Simulation summary

## RbLiWO4 (I-4), neutral Li vacancy, 28-atom cell, from the pure elements
r²SCAN+rVV10 results
energy of formation: 6.15 eV

## GdP5 (001) (P2_1/m), 15.5 Å film
hybrid DFT (HSE06) results
E_vac − E_CBM: 4.67 eV

## TaWMo2Se8 (Cm), neutral Mo-on-Se antisite defect (site 8 of 8), 24-atom cell, from the pure elements
DFT (r2SCAN) results
remark: doubtful: it includes the strain energy of another functional's geometry
energy of formation: 3.87 eV

## ZrSn2SSe5 (Cm), neutral S-on-Sn antisite (next to 2 S and 4 Se), 27-atom cell, from the pure elements
r²SCAN+D3(BJ) results
energy of formation: 2.51 eV

## SnHfNb2S8 (P2/m), neutral S vacancy (next to 1 Hf and 2 Nb), 24-atom cell, from the pure elements
rVV10 results
energy of formation: 2.78 eV

## NbRh (110) (Pmma), 5.1 Å film
r²SCAN+rVV10 results
density of states N(E) averaged over approximately EF ± 0.2 eV: 0.821 states/eV per atom

## RbGaBiH (P3m1), Te incorporated on the Bi sublattice, 16.7% Te
DFT (r2SCAN) results
remark: doubtful: the k-mesh, or the interpolation on it, may be too coarse
avg. dopant–NN distance (3 neighbors): 2.820 Å

## CoNi5 (001) (P2/m), 12.0 Å film
DFT (PBEsol) results
density of states N(E) averaged over approximately EF ± 0.2 eV: 1.439 states/eV per atom
spin polarization near EF: -76.77 %
largest on-site spin moment: 1.741 Bohr magnetons